{"compound": "solid Cu(C9H27Si4)(C5H8N2) (C9H27Si4 has SMILES C[Si](C)(C)[Si-]([Si](C)(C)C)[Si](C)(C)C, C5H8N2 has SMILES Cn1[c-][n+](C)cc1)", "system": "molecular crystal, space group C2/c, 4 formula units per primitive cell", "method": "PBE0-D4//rev-vdW-DF2", "remark": "the same calculation in rev-vdW-DF2 missed its lab check on differences between like compounds", "static sublimation energy (no vibrations) [kJ/mol]": 129.3, "sublimation enthalpy at 298 K (estimated as the static energy minus 2RT) [kJ/mol]": 124.3, "D4 dispersion part of the static sublimation energy [kJ/mol]": 134.8}
{"compound": "hydroxylated α-cristobalite SiO2(101) (single silanols, 4.9 OH/nm²)", "system": "O atom (in Cl3HOW; bonded to H and W) of the adsorbed product of the step O-WCl4* + H2O → O-WCl3(OH)* + HCl (earlier: WCl5 binds at O-H and loses Cl as HCl), θ = 0.61 nm⁻²", "method": "r2SCAN ΔSCF on r2SCAN+rVV10 geometries", "remark": "not checked against measurements; the product may have lower forms", "initial-state part of the O 1s shift (relative to O bonded to 2 H in gaseous H2O) [eV]": 1.38}
{"compound": "Ti5Si3", "space_group": "P63/mcm", "system": "interstitial Li", "method": "DFT (r2SCAN)", "magnetic moment of Li [μB]": 0.0, "relaxation volume [Å³]": 11.4, "shortest Li-Ti distance [Å]": 2.38, "shortest Li-Si distance [Å]": 3.03}
{"compound": "Cl/Si(100)-(2×1) (1 ML, one Cl per dimer atom)", "system": "I atom (bonded to Si of the surface) of reacted HfI4 (split into ClHfI3 (with Cl from the slab, with no bond to the surface) and I (on Si)), θ = 0.85 nm⁻²", "method": "r2SCAN ΔSCF on r2SCAN+rVV10 geometries", "remark": "its lab check passed, but had no case like this; other products may be lower", "core-level I 3d5/2 binding energy (from the vacuum level of the adsorbate-free surface, calibrated to one measured line) [eV]": 625.02}
{"compound": "clean m-HfO2(-111)", "system": "Cl atom (bonded to B) of intact adsorbed BCl3, θ = 0.76 nm⁻²", "method": "HSE06 ΔSCF on r2SCAN+rVV10 geometries", "remark": "its lab check passed, but had no case like this", "core-level Cl 2p3/2 binding energy (from the vacuum level of the adsorbate-free surface, calibrated to one measured line) [eV]": 204.30}
{"compound": "H transfer from adsorbed NH3 to adsorbed acac, giving Hacac* + NH2*, on Ru(10-11)", "system": "Hacac: acetylacetone (enol), acac: acetylacetonate", "method": "optB88-vdW//rev-vdW-DF2", "remark": "the same calculation in rev-vdW-DF2 missed its lab check", "activation barrier from the separately adsorbed reactants [eV]": 1.10}
{"compound": "solution-phase equilibrium H4SiO4 + [Hf(OH)2(H2O)6]²⁺ ⇌ [Hf(H3SiO4)(OH)(H2O)5]²⁺ + 2 H2O (solvent: water)", "system": "ligand, in any protonation state: silicate", "method": "DLPNO-CCSD(T)/CBS//B3LYP-D4 plus ωB97M-V/SMD solvation with no outer waters", "remark": "not checked against measurements, and ωB97M-V/SMD's mean absolute error on binding constants is 8.1 log units", "log10 of the equilibrium constant at 25 °C": 5.6}
{"compound": "m-zirconium oxide", "system": "Cu_Zr, charge -2, spin 1/2, about C1 symmetry, nucleus: Zr with 7 O at 2.01 to 2.31 Å, 3.6 Å from the atom with the most spin", "method": "DD-PBE0 on HSE06 geometries", "net spin on the atom (in its Voronoi cell) [electrons]": 0.003}
{"compound": "N2 adsorbed on hydroxylated rutile SnO2(110), with 4.7 terminal OH and 4.7 bridging OH per nm²", "system": "coverage 0.78 per nm², intact", "method": "r2SCAN+rVV10", "remark": "not checked against measurements; depends on the slab's thickness", "adsorption energy (negative if bound) [eV]": -0.15}
{"compound": "a-Si3N4 with 4.3 NH2/nm² and 4.3 NH/nm²", "system": "reaction N-[C3H7Cl2Si]* + Ru(EtCp)2 → N-Ru(EtCp)* + [C3H7Cl2Si]EtCp (Ru(EtCp)2 = bis(ethylcyclopentadienyl)ruthenium) at a full inhibitor layer of trichloro(propyl)silane (bound by Si(nPr)Cl3 + H* → SiC3H7Cl2* + HCl; 2.6 per nm²), cell footprint 1.16 nm², gas pressure set to 10 Pa", "method": "transition-state theory on ωB97M-V//r2SCAN+rVV10", "remark": "not checked against measurements; from a constrained structure, not a true saddle; its edge-sharing tetrahedra may be unusually reactive; one patch of a glass that a learned potential made; the final products' energy is unknown; the slab has a lower form; with estimated vibrations", "log10 of the net rate per site in s⁻¹, ignoring competing reactions (150 °C)": -65.7, "log10 of the net rate per site in s⁻¹, ignoring competing reactions (250 °C)": -53.4, "log10 of the net rate per site in s⁻¹, ignoring competing reactions (350 °C)": -45.1}
{"compound": "polar orthorhombic (Pca21) HfO2 with Y on 3.12% of the cation sites and Ta on 3.12% of the cation sites", "system": "stress-free, one quasi-random Hf30YTaO64 cell, lowest unconstrained path found for polarization reversal in 32 formula units", "method": "DFT (LDA)", "remark": "not checked against measurements", "switching barrier [meV per formula unit]": 57.5}
{"compound": "atomic O adsorbed on hydroxylated wurtzite ZnO(10-10), with 3.0 terminal OH, 3.0 bridging OH and 3.0 H2O per nm²", "system": "θ = 0.75 nm⁻²", "method": "rev-vdW-DF2//r2SCAN+rVV10", "remark": "not checked against measurements; at best metastable, as a reacted form is lower in r2SCAN+rVV10; a bond of the surface opens", "adsorption energy (negative if bound) [eV]": -2.11, "adsorption energy (against half a free O2 molecule) [eV]": 0.97}
{"compound": "InGaZnO4 (amorphous)", "system": "O atom (bonded to 1 Ga and 2 Zn; 3.88 Å from the defect) at an O vacancy holding two H (charge 0; as two H on metals; the missing O was bonded to 2 In and 1 Zn; nearest metals In at 2.0 Å, In at 2.4 Å, Zn at 3.2 Å, Ga at 3.3 Å and Ga at 3.6 Å)", "method": "HSE06 on r2SCAN geometries", "remark": "such values missed their lab check; a learned potential made the glass", "quadrupole coupling C_Q of ¹⁷O [MHz]": 4.64}
{"compound": "gas-phase dissociative ionization e⁻ + Nb(vinyl)F4 → NbF4⁺ + C2H3 + 2 e⁻", "method": "PBE0-D3(BJ)//ωB97X-D3(BJ)", "remark": "not checked against measurements", "thermochemical threshold energy at 0 K [eV]": 10.84}
{"compound": "gas-phase reaction Al(Me-amd)I2 → Al(Me-amd)I + I", "system": "Me-amd: N,N'-dimethylacetamidinate", "method": "r2SCAN-D4//PBE0-D3(BJ)", "remark": "not checked against measurements", "reaction enthalpy at 298 K [kJ/mol]": 347.7}
{"compound": "gas-phase reaction Ru(C2H5)Cp(CO) + Si(CH3)(OSiH3)3 → Ru(Si(OSiH3)3)(C2H5)(CH3)Cp(CO)", "system": "second reactant: a molecular model of a methyl; surface modeled: a low-k organosilicate", "method": "ωB97X-D3(BJ)", "remark": "another of the model's groups binds in the highest saddle, which may lie too low", "activation entropy at 298 K and 1 bar (from separated reactants, singlet path) [J/(mol K)]": -222.8, "zero-point contribution to the activation enthalpy (from separated reactants, singlet path) [kJ/mol]": 9.1}